r²SCAN predicts that the (111) surface of CsCl-type CaPd (Pm-3m) has a work function of 3.10 eV.

r²SCAN gives BaTeS3 (Pnma) a formation energy of -1.07 eV per atom.